Simulation summary

Er<sub>3</sub>Cu<sub>4</sub>Si<sub>4</sub> (Immm, no. 71) by r2SCAN meta-GGA => N_5d(E<sub>F</sub>) of Er in states/(eV·Er atom) 0.33, N_3d(E<sub>F</sub>) of Cu in states/(eV·Cu atom) 0.084, N_3p(E<sub>F</sub>) of Si in states/(eV·Si atom) 0.16
Y3Mg3Rh2Ir (P-62m) by r2SCAN meta-GGA => N_4d(E<sub>F</sub>) of Y in states/(eV·Y atom) 0.67, N_4d(E<sub>F</sub>) of Rh in states/(eV·Rh atom) 0.30, N_5d(E<sub>F</sub>) of Ir in states/(eV·Ir atom) 0.25
BiFeSe (P21/c) by r2SCAN meta-GGA => N_6s(E<sub>F</sub>) of Bi in states/(eV·Bi atom) 0.016, N_6p(E<sub>F</sub>) of Bi in states/(eV·Bi atom) 0.32, N_3d(E<sub>F</sub>) of Fe in states/(eV·Fe atom) 0.76, N_4p(E<sub>F</sub>) of Se in states/(eV·Se atom) 0.10
Ti<sub>4</sub>Nb<sub>2</sub>Mn (C2/m, no. 12) by r2SCAN meta-GGA => N_3d(E<sub>F</sub>) of Ti in states/(eV·Ti atom) 1.13, N_4d(E<sub>F</sub>) of Nb in states/(eV·Nb atom) 0.79, N_3d(E<sub>F</sub>) of Mn in states/(eV·Mn atom) 0.52
Zn<sub>3</sub>Ga<sub>2</sub>Al<sub>3</sub> (Immm, no. 71) by r2SCAN meta-GGA => N_3d(E<sub>F</sub>) of Zn in states/(eV·Zn atom) 0.013, N_4s(E<sub>F</sub>) of Ga in states/(eV·Ga atom) 0.12, N_4p(E<sub>F</sub>) of Ga in states/(eV·Ga atom) 0.25, N_3p(E<sub>F</sub>) of Al in states/(eV·Al atom) 0.25
Ti<sub>3</sub>TaSn<sub>2</sub>C<sub>2</sub> (P3m1, no. 156) by r2SCAN meta-GGA => N_3d(E<sub>F</sub>) of Ti in states/(eV·Ti atom) 0.76, N_5d(E<sub>F</sub>) of Ta in states/(eV·Ta atom) 0.70, N_5s(E<sub>F</sub>) of Sn in states/(eV·Sn atom) 0.030, N_5p(E<sub>F</sub>) of Sn in states/(eV·Sn atom) 0.20, N_2p(E<sub>F</sub>) of C in states/(eV·C atom) 0.056
YPt<sub>2</sub>ZnGa<sub>2</sub> (P-3m1, no. 164) by r2SCAN meta-GGA => N_4d(E<sub>F</sub>) of Y in states/(eV·Y atom) 0.58, N_5d(E<sub>F</sub>) of Pt in states/(eV·Pt atom) 0.24, N_3d(E<sub>F</sub>) of Zn in states/(eV·Zn atom) 0.013, N_4s(E<sub>F</sub>) of Ga in states/(eV·Ga atom) 0.054, N_4p(E<sub>F</sub>) of Ga in states/(eV·Ga atom) 0.44
ThCu5Sn (Pnma) by r2SCAN meta-GGA => N_6d(E<sub>F</sub>) of Th in states/(eV·Th atom) 0.63, N_5f(E<sub>F</sub>) of Th in states/(eV·Th atom) 0.15, N_3d(E<sub>F</sub>) of Cu in states/(eV·Cu atom) 0.072, N_5s(E<sub>F</sub>) of Sn in states/(eV·Sn atom) 0.027, N_5p(E<sub>F</sub>) of Sn in states/(eV·Sn atom) 0.26
Y<sub>3</sub>Ir<sub>2</sub> (P-3m1, no. 164) by r2SCAN meta-GGA => N_4d(E<sub>F</sub>) of Y in states/(eV·Y atom) 0.60, N_5d(E<sub>F</sub>) of Ir in states/(eV·Ir atom) 0.13
Sn<sub>3</sub>Sb (C222, no. 21) by r2SCAN+rVV10 => N_5s(E<sub>F</sub>) of Sn in states/(eV·Sn atom) 0.10, N_5p(E<sub>F</sub>) of Sn in states/(eV·Sn atom) 0.40, N_5s(E<sub>F</sub>) of Sb in states/(eV·Sb atom) 0.065, N_5p(E<sub>F</sub>) of Sb in states/(eV·Sb atom) 0.45
RbGdCuSe<sub>3</sub> (Cmcm, no. 63) by r2SCAN+rVV10 => N_5d(E<sub>F</sub>) of Gd in states/(eV·Gd atom) 0.11, N_4f(E<sub>F</sub>) of Gd in states/(eV·Gd atom) 0.041, N_3d(E<sub>F</sub>) of Cu in states/(eV·Cu atom) 0.90, N_4p(E<sub>F</sub>) of Se in states/(eV·Se atom) 0.76
Ca2RhIr3Si4 (P-4m2) by r2SCAN meta-GGA => N_3d(E<sub>F</sub>) of Ca in states/(eV·Ca atom) 0.34, N_4d(E<sub>F</sub>) of Rh in states/(eV·Rh atom) 0.25, N_5d(E<sub>F</sub>) of Ir in states/(eV·Ir atom) 0.42, N_3p(E<sub>F</sub>) of Si in states/(eV·Si atom) 0.37
Sr<sub>5</sub>Pt<sub>4</sub> (Pnma, no. 62) by r2SCAN meta-GGA => N_4d(E<sub>F</sub>) of Sr in states/(eV·Sr atom) 0.22, N_5d(E<sub>F</sub>) of Pt in states/(eV·Pt atom) 0.064
Ba3YbTa2O9 (P-3m1) by r2SCAN meta-GGA => N_5d(E<sub>F</sub>) of Ba in states/(eV·Ba atom) 0.009, N_5d(E<sub>F</sub>) of Yb in states/(eV·Yb atom) 0.014, N_4f(E<sub>F</sub>) of Yb in states/(eV·Yb atom) 3.31, N_5d(E<sub>F</sub>) of Ta in states/(eV·Ta atom) 0.055, N_2p(E<sub>F</sub>) of O in states/(eV·O atom) 0.006
AgMnSnSe<sub>4</sub> (Imma, no. 74) by r2SCAN meta-GGA => N_4d(E<sub>F</sub>) of Ag in states/(eV·Ag atom) 0.099, N_3d(E<sub>F</sub>) of Mn in states/(eV·Mn atom) 0.47, N_5s(E<sub>F</sub>) of Sn in states/(eV·Sn atom) 0.070, N_5p(E<sub>F</sub>) of Sn in states/(eV·Sn atom) 0.026, N_4p(E<sub>F</sub>) of Se in states/(eV·Se atom) 0.37
CrU<sub>2</sub>N<sub>3</sub> (Immm, no. 71) by r2SCAN meta-GGA => N_3d(E<sub>F</sub>) of Cr in states/(eV·Cr atom) 0.72, N_6d(E<sub>F</sub>) of U in states/(eV·U atom) 0.13, N_5f(E<sub>F</sub>) of U in states/(eV·U atom) 1.46, N_2p(E<sub>F</sub>) of N in states/(eV·N atom) 0.065